Simulation summary

Within r²SCAN, He trapped at a vacancy of Al in AuAl2 [Fm-3m] (He next to 7 Al and 6 Au) is found to have a He vibrational energy ħω (lowest of three modes, frozen host lattice) of 43 meV, a second-lowest of the three local vibrational mode energies of He (host atoms fixed) of 59 meV and a highest of the three localised-mode energies of helium (frozen host) of 59 meV.